Within r²SCAN, P at the Ir/TiN coincidence phase boundary with (111) planes facing each other and N-terminated TiN (interfacial solute density of one atom per 1.02 nm², 16:13 surface cells in coincidence at 13.9°, TiN side strained by 0.8% and 0.8%) (remark: this method missed its lab check; an idealized interface, with no sites tried inside the TiN) is found to have a Rice-Wang change in the work of separation per solute atom (negative if embrittling) (solute on the Ir fracture surface) of -0.34 eV and a change in the work of separation per area (solute on the Ir fracture surface) of -0.05 J/m². Within r²SCAN, interfacial Si in the Ir(111)/Ta-TaN(0001) coincidence interface (Ta-terminated TaN, WC structure type) (interfacial solute density of one atom per 1.02 nm², 16:13 surface cells in coincidence at 13.9°, TaN side strained by 2.7% and 2.7%) (remark: this method missed its lab check; an idealized interface, with no sites tried inside the TaN; the host has moments that may be an artifact; the conductor would break within itself first) is found to have a Rice-Wang change in the work of separation per solute atom (negative if embrittling) (solute on the TaN fracture surface) of -0.34 eV and a change in the work of separation per area (solute on the TaN fracture surface) of -0.05 J/m². Within GGA-PBEsol, hydrogen at the coincidence-lattice interface between Cu(111) and the C-terminated (-1-1-1) face of cubic 3C-SiC (interfacial solute density of one atom per 0.72 nm², 13:9 surface cells in coincidence at 13.9°, SiC side strained by -1.4% and -1.4%) (remark: the same calculation in r2SCAN missed its lab check; an idealized interface, with no sites tried inside the SiC; includes a transfer of charge that parted faces wouldn't have) is found to have a Rice-Wang change in the work of separation per solute atom (negative if embrittling) (solute on the SiC fracture surface) of -2.35 eV. Within GGA-PBEsol, B (Si site) at the Si-term. CoSi2(111)/Si-term. 3C-SiC(111) coincidence interface (interfacial solute density of one atom per 1.10 nm², 9:13 surface cells in coincidence at 13.9°, SiC side strained by 1.5% and 1.5%) (remark: the same calculation in r2SCAN missed its lab check; an idealized interface, with no sites tried inside the SiC; includes a transfer of charge that parted faces wouldn't have) is found to have a Rice-Wang change in the work of separation per solute atom (negative if embrittling) (solute on the SiC fracture surface) of 0.49 eV. S solute atom at the Σ9 (114) symmetric tilt grain boundary about the [1-10] axis in body-centred cubic Mo (one segregated atom for every 0.84 nm² of boundary) was studied in GGA-PBEsol (remark: only its sign in r2SCAN was checked against measurements), where its Rice-Wang change in the work of separation per solute atom (negative if embrittling) (solute left where the cleavage finds it) equals -1.41 eV. Al substituting for Ni at the (101) twin boundary in MnP-type NiSi (one solute atom per 1.01 nm²) was studied in r²SCAN (remark: not checked against measurements; the fracture surfaces are metastable), where its Rice-Wang change in the work of separation per solute atom (negative if embrittling) (solute at its most stable site on either fracture surface) equals -0.57 eV, its change in the work of separation per area (solute at its most stable site on either fracture surface) equals -0.09 J/m² and its free-surface segregation energy from a substitutional site in bulk NiSi (negative if bound) (solute at its most stable site on either fracture surface) equals -2.31 eV. the S_Si substitution at the CSL Σ5 (310)[001] symmetric tilt boundary in CaF2-structured CoSi2 (one segregated atom for every 0.89 nm² of boundary) was studied in RPBE (remark: not checked against measurements; the host has moments that may be an artifact; the fracture surfaces are metastable), where its Rice-Wang change in the work of separation per solute atom (negative if embrittling) (solute at its most stable site on either fracture surface) equals -1.18 eV. the Sn_Al substitution at the CSL Σ5 (310)[001] symmetric tilt boundary in θ CuAl2 (one segregated atom for every 0.91 nm² of boundary) was studied in GGA-PBEsol (remark: not checked against measurements), where its Rice-Wang change in the work of separation per solute atom (negative if embrittling) (solute left where the cleavage finds it) equals -0.43 eV. interstitial F at the coincidence interface of C54 TiSi2(001) with Ru(0001) (0.79 nm² of interface per impurity atom, 1:3 surface cell coincidence, in-plane misorientation 29.9°, Ru slab strained by 2% and 1.4%, a axis shortest and c axis longest) was studied in RPBE (remark: the same calculation in r2SCAN missed its lab check; an idealized interface, with no sites tried inside the Ru; the conductor would break within itself first), where its Rice-Wang change in the work of separation per solute atom (negative if embrittling) (solute on the Ru fracture surface) equals -2.62 eV. Within r²SCAN, zinc impurity at the CSL Σ5 (210)[001] symmetric tilt boundary in fcc copper (one segregated atom for every 0.86 nm² of boundary) (remark: only its sign was checked against measurements) is found to have a Rice-Wang change in the work of separation per solute atom (negative if embrittling) (solute at its most stable site on either fracture surface) of -0.18 eV and a change in the work of separation per area (solute at its most stable site on either fracture surface) of -0.03 J/m². substitutional Cl at the Rh site of the Σ5 (310)[001] symmetric tilt grain boundary in CsCl-type RhAl (one segregated atom for every 0.84 nm² of boundary) was studied in r²SCAN (remark: not checked against measurements), where its Rice-Wang change in the work of separation per solute atom (negative if embrittling) (solute left where the cleavage finds it) equals -4.21 eV, its change in the work of separation per area (solute left where the cleavage finds it) equals -0.80 J/m² and its free-surface segregation energy from a substitutional site in bulk RhAl (negative if bound) (solute left where the cleavage finds it) equals -6.79 eV. Within r²SCAN, interstitial N at the coincidence interface of Al3Sc(111) with N-terminated TiN(111) (interfacial solute density of one atom per 0.87 nm², 1:4 surface cells in coincidence at 0°, TiN side strained by -3.4% and -3.4%) (remark: this method missed its lab check; an idealized interface, with no sites tried inside the TiN; the conductor would break within itself first) is found to have a Rice-Wang change in the work of separation per solute atom (negative if embrittling) (solute on the TiN fracture surface) of 1.12 eV and a change in the work of separation per area (solute on the TiN fracture surface) of 0.21 J/m². Mn substituting for Cu at the coincidence interface of Al-terminated θ-CuAl2(001) with O-terminated α-quartz SiO2(0001) (interfacial solute density of one atom per 1.08 nm², 3:5 surface cells in coincidence at 15°, SiO2 side strained by 3.5% and -0.4%) was studied in r²SCAN (remark: this method missed its lab check; an idealized interface, with no sites tried inside the SiO2; the partner has distorted; the conductor would break within itself first; the fracture surfaces are metastable; the bare oxygen-rich face may have a lower form), where its Rice-Wang change in the work of separation per solute atom (negative if embrittling) (solute on the CuAl2 fracture surface) equals 0.32 eV and its change in the work of separation per area (solute on the CuAl2 fracture surface) equals 0.05 J/m². Within GGA-PBEsol, interfacial Cu in the Ru(0001)/N-TiN(111) coincidence interface (N-terminated TiN) (interfacial solute density of one atom per 1.01 nm², 16:13 surface cells in coincidence at 13.9°, TiN side strained by 0.3% and 0.3%) (remark: the same calculation in r2SCAN missed its lab check; an idealized interface, with no sites tried inside the TiN) is found to have a Rice-Wang change in the work of separation per solute atom (negative if embrittling) (solute on the TiN fracture surface) of -0.58 eV. Mg at the coincidence interface of Cu(111) with Ti(0001) (one solute atom per 0.66 nm², matched at 4:3 surface cells, rotated by 30°, Ti strained by -0.6% and -0.6%) was studied in r²SCAN (remark: this method missed its lab check; an idealized interface, with no sites tried inside the Ti; the conductor would break within itself first), where its Rice-Wang change in the work of separation per solute atom (negative if embrittling) (solute on the Cu fracture surface) equals -0.60 eV and its change in the work of separation per area (solute on the Cu fracture surface) equals -0.14 J/m². interstitial F at the coincidence interface of C54 TiSi2(001) with two sheets of graphene (one solute atom per 0.59 nm², matched at 1:4 surface cells, rotated by 0.1°, graphene strained by -2.8% and -3.4%, with a the shortest axis and c the longest) was studied in r²SCAN+rVV10 (remark: the same calculation in r2SCAN missed its lab check; an idealized interface, with no sites tried inside the graphene), where its Rice-Wang change in the work of separation per solute atom (negative if embrittling) (solute on the TiSi2 fracture surface) equals -0.85 eV and its change in the work of separation per area (solute on the TiSi2 fracture surface) equals -0.23 J/m². Within GGA-PBEsol, the C interstitial at the coincidence-lattice interface between Al3Sc(111) and Ti(0001) (one solute atom per 0.87 nm², with Ti strained -1.6% and -1.6% to fit a 1:4 surface-cell match at 0° rotation) (remark: the same calculation in r2SCAN missed its lab check; an idealized interface, with no sites tried inside the Ti; a lower, rearranged form isn't counted; the conductor would break within itself first) is found to have a Rice-Wang change in the work of separation per solute atom (negative if embrittling) (solute on the Al3Sc fracture surface) of 0.79 eV. C at the Rh(111)/N-terminated wurtzite AlN(000-1) coincidence interface (interfacial solute density of one atom per 0.75 nm², 4:3 surface cells in coincidence at 30°, AlN side strained by -0.1% and -0.1%) was studied in r²SCAN (remark: this method missed its lab check; an idealized interface, with no sites tried inside the AlN), where its Rice-Wang change in the work of separation per solute atom (negative if embrittling) (solute on the Rh fracture surface) equals -0.32 eV and its change in the work of separation per area (solute on the Rh fracture surface) equals -0.07 J/m². phosphorus solute at the Σ11[1-10](113) symmetrical tilt grain boundary in face-centered cubic iridium (one segregated atom for every 0.86 nm² of boundary) was studied in r²SCAN (remark: only its sign was checked against measurements), where its Rice-Wang change in the work of separation per solute atom (negative if embrittling) (solute left where the cleavage finds it) equals -1.99 eV and its change in the work of separation per area (solute left where the cleavage finds it) equals -0.37 J/m². an F atom in an interstitial site at the Σ11 (113) symmetric tilt grain boundary with tilt axis [1-10] in fluorite NiSi2 (one segregated atom for every 0.72 nm² of boundary) was studied in r²SCAN (remark: not checked against measurements), where its Rice-Wang change in the work of separation per solute atom (negative if embrittling) (solute left where the cleavage finds it) equals -1.07 eV, its change in the work of separation per area (solute left where the cleavage finds it) equals -0.24 J/m² and its free-surface segregation energy from an interstitial site in bulk NiSi2 (negative if bound) (solute left where the cleavage finds it) equals -3.41 eV. Cl substituting for Al at the NiAl(110)/Ta-terminated WC-type TaN(0001) coincidence interface (interfacial solute density of one atom per 1.51 nm², 13:20 surface cells in coincidence at 16.1°, TaN side strained by 1.5% and -0.6%) was studied in r²SCAN (remark: this method missed its lab check; an idealized interface, with no sites tried inside the TaN; the host has moments that may be an artifact; the conductor would break within itself first), where its Rice-Wang change in the work of separation per solute atom (negative if embrittling) (solute on the TaN fracture surface) equals -3.56 eV and its change in the work of separation per area (solute on the TaN fracture surface) equals -0.38 J/m². C11b WSi2 (112)[1-10] symmetric tilt grain boundary containing interstitial N (one segregated atom for every 0.82 nm² of boundary) was studied in GGA-PBEsol (remark: not checked against measurements), where its Rice-Wang change in the work of separation per solute atom (negative if embrittling) (solute at its most stable site on either fracture surface) equals -1.93 eV. Within GGA-PBEsol, B at the coincidence interface of Mo(110) with TiN(001) (one solute atom per 0.84 nm², matched at 12:10 surface cells, rotated by 26.2°, TiN strained by -1.9% and -4.1%) (remark: the same calculation in r2SCAN missed its lab check; an idealized interface, with no sites tried inside the TiN; the fracture surfaces are metastable) is found to have a Rice-Wang change in the work of separation per solute atom (negative if embrittling) (solute on the TiN fracture surface) of 4.39 eV. Within r²SCAN, Zn at the Σ5 (210)[001] symmetric tilt grain boundary in fcc Rh (one solute atom per 0.81 nm²) (remark: only its sign was checked against measurements; the host has moments that may be an artifact) is found to have a Rice-Wang change in the work of separation per solute atom (negative if embrittling) (solute at its most stable site on either fracture surface) of -0.67 eV and a change in the work of separation per area (solute at its most stable site on either fracture surface) of -0.13 J/m².